With B2GP-PLYP-D3(BJ)//ωB97X-D3(BJ), we obtain for the gas-phase dissociative ionization e⁻ + AsH2(vinyl) → AsH2 + C2H3⁺ + 2 e⁻ (remark: not checked against measurements) a thermodynamic threshold energy at 0 K of 11.60 eV. Calculations on the gas-phase ion-pair formation e⁻ + GeH3I → GeH3⁺ + I⁻ + e⁻ with r2SCAN-D4//ωB97X-D3(BJ) (remark: not checked against measurements) yield a thermodynamic threshold energy at 0 K of 7.94 eV. With CCSD(T)//ωB97X-D3(BJ), we obtain for the gas-phase electron-impact dissociative ionization e + SbH$_2$F → SbHF⁺ + H + 2e (remark: not checked against measurements) a thermodynamic threshold energy at 0 K of 11.36 eV. With r2SCAN-D4//ωB97X-D3(BJ), we obtain for the reaction Ga(NH$_2$)$_2$(g) + e⁻ → Ga(NH$_2$)⁺(g) + NH$_2$⁻(g) + e⁻ (remark: not checked against measurements) a thermodynamic threshold energy at 0 K of 9.66 eV. Calculations on the gas-phase ion-pair formation e⁻ + Sn(vinyl)3 → Sn(vinyl)2⁺ + C2H3⁻ + e⁻ with ωB97M-V//ωB97X-D3(BJ) (remark: not checked against measurements) yield a thermodynamic threshold energy at 0 K of 8.88 eV. Calculations on the gas-phase dissociative electron attachment e⁻ + iPrCpH → iPrCp⁻ + H (parent molecule: 1-isopropylcyclopentadiene) with r2SCAN-D4//ωB97X-D3(BJ) (remark: not checked against measurements) yield a thermodynamic threshold energy at 0 K of 1.58 eV. With r2SCAN-D4//ωB97X-D3(BJ), we obtain for the gas-phase dissociative electron attachment e⁻ + MoOCl(OMe) → MoO(OMe)⁻ + Cl (remark: not checked against measurements) a thermodynamic threshold energy at 0 K of 3.63 eV. With ωB97M-V//ωB97X-D3(BJ), we obtain for the gas-phase dissociative electron attachment e⁻ + ZrCpF3 → ZrF3 + Cp⁻ (remark: not checked against measurements) a thermodynamic threshold energy at 0 K of 2.41 eV. With B2GP-PLYP-D3(BJ)//ωB97X-D3(BJ), we obtain for the gas-phase dissociative electron attachment e⁻ + Si(tBu)F3 → SiF3 + tBu⁻ (remark: not checked against measurements) a thermodynamic threshold energy at 0 K of 4.00 eV. With PBE0-D3(BJ)//ωB97X-D3(BJ), we obtain for the reaction CF$_3$CH$_2$OH(g) + e⁻ → CF$_3$CHOH(g) + H⁻(g) (parent molecule: 2,2,2-trifluoroethanol) (remark: not checked against measurements) a thermodynamic threshold energy at 0 K of 3.30 eV. Calculations on the fragmentation of an isolated Rh(CO)$_2$ molecule into Rh(CO)⁻ and CO upon electron attachment with CCSD(T)//ωB97X-D3(BJ) (remark: not checked against measurements) yield a thermodynamic threshold energy at 0 K of 0.02 eV. With CCSD(T)//ωB97X-D3(BJ), we obtain for the gas-phase dissociative ionization e⁻ + SnMe3(SiH3) → SnMe2(SiH3)⁺ + CH3 + 2 e⁻ (remark: not checked against measurements) a thermodynamic threshold energy at 0 K of 9.39 eV. Calculations on the gas-phase dissociative electron attachment e⁻ + Nb(NMe2) → Nb + NMe2⁻ with r2SCAN-D4//ωB97X-D3(BJ) (remark: not checked against measurements) yield a thermodynamic threshold energy at 0 K of 2.94 eV. Calculations on electron ionization of gaseous SO(OH)$_2$ with neutral loss of SO(OH) to leave OH⁺ and 2 free electrons (parent molecule: sulfurous acid) with r2SCAN-D4//ωB97X-D3(BJ) (remark: not checked against measurements) yield a thermodynamic threshold energy at 0 K of 15.98 eV. Calculations on the gas-phase dissociative electron attachment e⁻ + FeCpEt(CO) → FeCpEt⁻ + CO with B2GP-PLYP-D3(BJ)//ωB97X-D3(BJ) (remark: not checked against measurements; a ground state's spin is unsure; spin-contaminated; an electronic state is unsure) yield a thermodynamic threshold energy at 0 K of 1.64 eV. Calculations on the gas-phase dissociative ionization e⁻ + GeMe2(OH)2 → GeMe(OH)2 + CH3⁺ + 2 e⁻ with CCSD(T)//ωB97X-D3(BJ) (remark: not checked against measurements) yield a thermodynamic threshold energy at 0 K of 13.30 eV. Calculations on the reaction BCl$_2$I(g) + e⁻ → BCl$_2$(g) + I⁻(g) with r2SCAN-D4//ωB97X-D3(BJ) (remark: not checked against measurements) yield a thermodynamic threshold energy at 0 K of 0.29 eV. With r2SCAN-D4//ωB97X-D3(BJ), we obtain for the gas-phase ion-pair formation e⁻ + n-C3F7OCF=CF2 → CF3CF2CFOCFCF2⁺ + F⁻ + e⁻ (parent molecule: perfluoro(propyl vinyl ether)) (remark: not checked against measurements) a thermodynamic threshold energy at 0 K of 9.68 eV. With ωB97M-V//ωB97X-D3(BJ), we obtain for the gas-phase dissociative ionization e⁻ + P(vinyl)2 → P(vinyl) + C2H3⁺ + 2 e⁻ (remark: not checked against measurements) a thermodynamic threshold energy at 0 K of 11.63 eV. Calculations on the reaction SnH$_2$Br(g) + e⁻ → SnH$_2$(g) + Br⁻(g) with CCSD(T)//ωB97X-D3(BJ) (remark: not checked against measurements) yield a thermodynamic threshold energy at 0 K of -1.02 eV. Calculations on electron ionization of gaseous Rh(CO)(PF$_3$) with neutral loss of Rh(PF$_3$) to leave CO⁺ and 2 free electrons with B2GP-PLYP-D3(BJ)//ωB97X-D3(BJ) (remark: not checked against measurements) yield a thermodynamic threshold energy at 0 K of 15.62 eV. Calculations on the electron-induced heterolytic cleavage SiHFClBr → SiFClBr⁺ + H⁻ in the gas phase with PBE0-D3(BJ)//ωB97X-D3(BJ) (remark: not checked against measurements) yield a thermodynamic threshold energy at 0 K of 11.28 eV. With PBE0-D3(BJ)//ωB97X-D3(BJ), we obtain for the gas-phase dissociative electron attachment e⁻ + TiH(NHMe)3 → TiH(NHMe)2 + NHMe⁻ (remark: not checked against measurements) a thermodynamic threshold energy at 0 K of 3.23 eV. With r2SCAN-D4//ωB97X-D3(BJ), we obtain for the gas-phase dissociative electron attachment e⁻ + RhCp(CO)(OH2) → Rh(CO)(OH2) + Cp⁻ (remark: not checked against measurements) a thermodynamic threshold energy at 0 K of 1.18 eV.